Calculated properties

## CaCu₂Sn₂ (space group P4/nmm)
r2SCAN meta-GGA results
theoretical density: 6.40 g/cm3
E_hull (compound itself excluded from the hull): 31 meV per atom
cohesion energy: 3.59 eV atom⁻¹
total DOS at the Fermi energy: 0.35 per eV per atom

## Na₃Y₃I₄Br₈ (space group P2/m)
DFT (PBE) results
theoretical density: 2.57 g/cm3
cohesion energy: 3.43 eV atom⁻¹